First-principles data

Task: estimate the r2SCAN result for monoclinic La₂Si₂As₂P₃H (P2₁, no. 4).
Answer: bulk modulus B_0 63 GPa

Task: estimate the r²SCAN+rVV10 result for SbAsTe3 (R3m).
Answer: bulk modulus B_0 32 GPa

Task: estimate the r²SCAN+rVV10 result for orthorhombic Cs₂Te₃ (Cmc2₁, no. 36).
Answer: bulk modulus B_0 14 GPa

Task: estimate the r²SCAN+rVV10 result for cubic CuSeS (P2₁3, no. 198).
Answer: bulk modulus B_0 84 GPa

Task: estimate the r2SCAN result for KNbO2F (P4/mmm).
Answer: bulk modulus B_0 144 GPa

Task: estimate the PBEsol result for tetragonal HfTaGe₂As₂ (P4mm, no. 99).
Answer: bulk modulus B_0 142 GPa

Task: estimate the r²SCAN+U+rVV10 result for cubic magnesium cobaltite (MgCo₂O₄) (Fd3̄m, no. 227).
Answer: bulk modulus B_0 219 GPa

Q: What does r²SCAN+U give for orthorhombic Ni₅HfO₄(BO₃)₂ (Pnma, no. 62)?
A: The bulk modulus B_0 is 179 GPa.